First-principles data

TiRuNi3In3 (space group Amm2, #38) / DFT-LDA / density of states within about 0.2 eV of the Fermi level: 0.695 states/eV per atom
TiGe2 (space group I4/mmm, #139), on the lattice of WGe2 / DFT (PBEsol) / density of states within about 0.2 eV of the Fermi level: 0.861 states/eV per atom / mean Fermi velocity: 4.382 10⁵ m/s